## Nb2ZrCl6(1-22) slab (space group P-1)
r2SCAN+rVV10 results
E_surf: 0.32 J/m²

## ReNbAlO6(100) slab (space group Cmmm)
r2SCAN results
E_surf: 1.24 J/m²

## Ga24In7AuO48(11-1) slab (space group P1)
r2SCAN results
E_surf: 0.52 J/m²

## Cd14GeTe16(001) slab (space group P-42m)
r2SCAN+rVV10 results
E_surf: 0.48 J/m²

## IrSnCl5(10-1) slab (space group P2_1)
r2SCAN results
E_surf: 0.02 J/m²

## Pd2AlTe (space group P4/nmm), (001) surface
r2SCAN results
E_surf: 0.12 J/m²

## CoCaSi2(100) slab (space group Pbcm), ISPIN = 1
r2SCAN results
E_surf: 1.18 J/m²

## Zr5Cd2B8Bi(0001) slab (space group P3m1)
r2SCAN results
E_surf: 0.13 J/m²

## TiLaN2(001) slab (space group P4/nmm)
r2SCAN results
E_surf: 1.36 J/m²

## Be24Zn7GeTe32(11-20) slab (space group R3m)
r2SCAN results
E_surf: 0.32 J/m²

## Hf2HgYN2(20-21) slab (space group P6_3/mmc)
r2SCAN results
E_surf: 1.68 J/m²

## AuScGe(11-23) slab (space group P6_3mc)
r2SCAN results
E_surf: 1.35 J/m²

## wurtzite zinc sulfide(11-20) slab
r2SCAN results
E_surf: 0.50 J/m²

## Cu4Ru2Ba2P5(001) slab (space group I4/mmm)
r2SCAN results
E_surf: 0.76 J/m²

## scheelite lanthanum niobate(101) slab
r2SCAN results
E_surf: 1.03 J/m²

## monoclinic double perovskite HfMgLa2O6(10-1) slab
r2SCAN results
E_surf: 1.35 J/m²

## Ta6CN2(10-11) slab (space group P312)
PBEsol results
E_surf: 3.25 J/m²

## FeHfSi2(001) slab (space group Pbam)
r2SCAN results
E_surf: 1.92 J/m²

## Sn4RhSm4(121) slab (space group Pnma)
r2SCAN results
E_surf: 1.01 J/m²

## CdHgK4Te2(01-15) slab (space group R-3m)
r2SCAN+rVV10 results
remark: perhaps lowered by a distortion
E_surf: 0.29 J/m²

## V7Te10(60-1) slab (space group C2/m)
r2SCAN+rVV10 results
E_surf: 0.77 J/m²

## chalcopyrite copper gallium telluride(102) slab
r2SCAN+rVV10 results
E_surf: 0.54 J/m²

## Cu2AgLiI4(102) slab (space group I-42m)
r2SCAN results
E_surf: 0.13 J/m²

## Fe4CaP2(110) slab (space group P4_2/mnm)
r2SCAN results
E_surf: 1.45 J/m²